amorphous Ta2O5 surface at a coverage of 4.7 OH per nm², N atom (in C4H12HfN2; bonded to 2 C and Hf; one of 2 alike) of the adsorbed product of the step O-H* + O-Hf(NMe2)3* → (O)2Hf(NMe2)2* + HNMe2 (earlier: Hf(NMe2)4 binds at O-H and loses NMe2 as HNMe2), areal coverage of 0.79 per square nanometer by HSE06 ΔSCF on r²SCAN+rVV10 geometries (remark: its lab check passed, but had no case like this; one small patch, and a learned potential made the glass; the surface is metastable, as it has a lower form; the product may have lower forms) → N 1s core-level binding energy (CLBE, from the surface's pre-adsorption vacuum level, aligned to one measured peak) 402.64 eV
alpha-niobium dioxide (I4_1/a), oxygen-site carbon (C_O), 16f site, 3-fold Nb coordination, ⟨d⟩ = 2.04 Å by hybrid DFT (HSE06) (remark: a further charge may be stable; a lower state may be missing) → highest stable charge state 0.00 e, lowest charge state that is stable -2 e
amorphous InGaZnO4 (cooled at 3 K/ps), nearest metal to an H on metal at an O vacancy holding one H (charge +1) by r²SCAN ΔSCF (remark: not checked against measurements; a learned potential made the glass; without the cell's charged background, about 0.2 eV higher per unit of positive charge; some sites include a lasting rearrangement of the glass) → Zn 2p XPS binding-energy shift from the element's average in the defect-free film (mean over 9 Zn-occupied sites) 0.29 eV, lowest Zn 2p chemical shift from the mean zinc binding energy in the defect-free film (9 sites where the atom is zinc) -0.08 eV, Zn 2p core-level binding energy shift relative to the Zn average in the defect-free film (maximum over 9 sites where the atom is Zn) 0.70 eV
amorphous Ga-Zn oxide (Ga:Zn = 1:5), O atom (neighbours Zn at 1.93 Å (which has 4 O), Zn at 1.94 Å (4 O), Zn at 1.95 Å (4 O), Zn at 1.97 Å (4 O)), defect-free, quenched sample 7, 1 eV broadening, energy scale calibrated to ZnO's measured peak by LAK with a full core hole on r²SCAN geometries (remark: such values missed their lab check; a learned potential made the glass) → X-ray absorption onset E_onset at the O K edge (0.25 Mb criterion) 532.43 eV, spectral centroid E_c of the oxygen K-edge absorption in the range 528 to 548 eV 538.50 eV, O K-edge XAS peak position (only peak) 536.4 eV
antipolar orthorhombic (Pbca) ZrO2 co-doped with 3.12 cat.% Zn and 3.12 cat.% Mo, stress-free, Zr30ZnMoO64 SQS supercell, one configuration by r²SCAN+rVV10 (remark: not checked against measurements) → shortest edge length of the pseudo-cubic unit cell 5.023 Å, second-longest pseudocubic lattice parameter 5.078 Å, largest of the three pseudocubic cell lengths 5.248 Å
bare (101) surface of anatase TiO2, F atom (bonded to Ti of the surface) of reacted ClF3 (split into ClF2 (on O) and F (on Ti)), areal coverage of 0.86 per square nanometer by r²SCAN on r²SCAN+rVV10 geometries (remark: other products may be lower) → ground-state q_Bader(F) -0.63 e, Bader charge on core-ionised F, counting the hole's positive charge 0.02 e, increase in the adsorbate's Bader electron population with the core hole (an overestimate of the charge transfer) 0.29
hydroxylated β-Ga2O3(010), with 5.8 terminal OH and 5.8 bridging OH per nm², recoil ejection of H from the surface, kick along the outward normal to the H atom, which has 1 H-O bond to the surface and is outermost, 1.37 nm² cell at 0 K by DFT (r2SCAN) (remark: not checked against measurements) → vertical dissociation energy for removing a neutral hydrogen atom at fixed geometry 5.37 eV
HfO2(-111) (monoclinic, clean surface), C atom (bonded to 3 H and C) of intact adsorbed Pt(MeCp)Me3, areal coverage of 0.76 per square nanometer by r²SCAN ΔSCF on r²SCAN+rVV10 geometries (remark: not checked against measurements) → core-level C 1s binding-energy shift (relative to C bonded to 3 H and C in gaseous Pt(MeCp)Me3) -0.47 eV, initial-state part of the C 1s shift (relative to C bonded to 3 H and C in gaseous Pt(MeCp)Me3) 0.43 eV, final-state (screening) part of the C 1s shift (relative to C bonded to 3 H and C in gaseous Pt(MeCp)Me3) -0.90 eV